With DFT (PBEsol), we obtain for Sn2MnTiO8 in Immm, orthorhombic a polycrystalline transverse sound velocity of 4.053 km/s and a Debye temperature from elastic constants of 606.8 K.

Calculations on AuLaO2 in R-3m, rhombohedral ((0001) in-plane biaxial strain of +1%) with MACE-MPA-0 (machine-learned potential) yield a strain energy per atom of 1.696 meV per atom and an avg. in-plane stress (+ = tension) of 1.372 GPa.

Calculations on Cd2STe in P3m1 with DFT (PBEsol) (remark: without LO-TO splitting) yield a top zone-centre optical mode of 258 1/cm.

Calculations on HfWMo2Te8 in C2 with SCAN (remark: doubtful: it includes the strain energy of another functional's geometry) yield a heat of formation of -0.25 eV/atom.

Calculations on ScLiTe2 in P-3m1, trigonal with DFT-LDA yield a polycrystalline shear modulus in the Voigt-Reuss-Hill approximation of 29.42 GPa, an E_VRH of 71.62 GPa, an elastic constant C11 of 85.84 GPa, an elastic constant C12 of 28.58 GPa and an elastic constant C13 of 21.47 GPa.

With hybrid DFT (HSE06), we obtain for InLa2Ca in P4/mmm, tetragonal a computed bandgap of 0.00 eV.

With PBEsol0+SOC, we obtain for InScAg2S4 in I-4, tetragonal (+2.4% [001]/[100] shear strain) a computed direct band gap of 3.248 eV.

Calculations on PNO in I212121 (-3% biaxial strain in the (010) plane) with PBEsol on HSE06 bands + SOC yield a mean mobility of electrons over crystal directions at room temperature of 117.9 cm²/Vs, an electron mobility at room temperature averaged over directions in the strained plane of 106.2 cm²/Vs and an electron mobility μ_e normal to the strain plane at room temperature of 141.4 cm²/Vs.